DFT results

Q: What does ωB97M-V/SMD//B3LYP-D4 give for scission of the Hf–O linkage in Hf(OH)$_3$–OZr(OH)$_3$ (cluster representing doped or mixed HfO$_2$) by the OH⁻ anion in water (3 further explicit waters, etchant at 1 mol/L, hydrolysis) (remark: this method missed its lab check; includes the metal's uptake of water; the metal may hold too few waters; forms with a further bridge, which can be much lower, were left out)?
A: The electronic energy ΔE of the prereaction complex referenced to the free reactants is -213.8 kJ mol⁻¹ and the electronic energy of the Hf–O bond-breaking TS with respect to the isolated reactants is -163.0 kJ mol⁻¹.

Task: estimate the r2SCAN on HSE06 geometries result for aluminum replacing germanium next to silicon replacing germanium (Al$_\text{Ge}$–Si$_\text{Ge}$) in alpha-quartz GeO$_2$ (charge 0, spin 1/2, about C1 symmetry, nucleus: Si with 4 O at 1.60 to 1.63 Å, part of the defect, 3.48 Å from the atom with the most spin) (remark: HSE06, which gave the structure, may spread the hole too far; the isotropic part lacks core polarization).
Answer: A$_{iso}$(²⁹Si) 3.15 MHz and anisotropic HF interaction constant b for ²⁹Si (defined by A∥ = a + 2b) -0.33 MHz

Q: What does r2SCAN on HSE06 geometries give for carbon replacing nitrogen next to magnesium replacing aluminum (C$_\text{N}$–Mg$_\text{Al}$) in wurtzite AlN (charge +1, spin 1/2, about C1 symmetry, nucleus: N with 1 C at 1.59 Å and 3 Al at 1.83 to 1.99 Å, 1.59 Å from the atom with the most spin) (remark: this charge is never the stable one; in a test radical the isotropic part was over 25% off the all-electron value)?
A: The isotropic ¹⁴N hfcc is 6.99 MHz and the dipolar hyperfine coupling T of ¹⁴N (A∥ = A$_{iso}$ + 2T) is 4.91 MHz.

Task: estimate the LC-ωPBE-D3(BJ)/SMD//B3LYP-D4 result for Si-N bond cleavage in Si(OH)3-NHSi(OH)3 (silicon nitride cluster model) by HO2⁻ in water, O-O bond of HO2⁻ retained (3 additional explicit water molecules, 1 M etchant, associative mechanism) (remark: this method missed its lab check).
Answer: Gibbs free energy of the product complex relative to the separated reactants at 25 °C -38.4 kJ mol⁻¹